r2SCAN gives Al2 Pd1 Ru1 (P4/mmm) a bulk modulus of 203 GPa.